{"compound": "Ni(EtCp)2 adsorbed on Al/Ni-terminated NiAl(110) precovered with 1.8 CH3CH(CH2)CH3 per nm²", "system": "in-plane cell area 1.64 nm²", "method": "optB88-vdW//rev-vdW-DF2", "remark": "the same calculation in rev-vdW-DF2 missed its lab check on clean surfaces; it binds differently on the clean surface", "change in adsorption energy from the clean surface (positive if weaker) [eV]": -0.32}
{"compound": "surface reaction Ir(cyclo[C(CH2CH2)CHCHCHCH])(chd)(ads) → Ir(chd)(ads) + cyclo[C(CH2CH2)CHCHCHCH](ads) on Ir(100)", "system": "chd: 1,3-cyclohexadiene", "method": "r²SCAN+rVV10//rev-vdW-DF2", "remark": "the same calculation in rev-vdW-DF2 missed its lab check; an adsorbate's ring lies on the surface, and has nearly left its metal", "activation barrier from the adsorbed reactant [eV]": 0.76}